Calculations on RuNi6Al (P4/mmm) (+1.6% uniaxial strain along [110]) with DFT-PBE yield a theoretical Eg of 0.00 eV. With r²SCANh, we obtain for HfTiO4 (P21/c) (+1% uniaxial strain along [100]) a theoretical Eg of 3.45 eV. Experiment gives HfTiO4 (orthorhombic, Pbcn) an optical gap of 3.42 eV (film, as deposited, indirect allowed transition, XPS Hf:Ti 0.48:0.52, optical absorption).